Ra2PaAmO6 [Fm-3m, no. 225]; DFT (r2SCAN); minimum protactinium–oxygen bond distance d_min 2.18 Å; minimum americium–oxygen bond distance d_min 2.32 Å; minimum radium–oxygen bond distance d_min 3.18 Å
MgGaAl [P-6m2, no. 187]; DFT (r2SCAN); unscreened free-carrier plasma energy ħω_p 9.08 eV; smallest principal value of unscreened ħω_p 8.71 eV; first (lowest) plasmon energy 13.86 eV; plasmonic figure of merit −ε′/ε″ at 633 nm 0.78; percentage of solar radiation absorbed by an opaque slab 16 %; luminous transmittance of a 10 nm thick film 11 %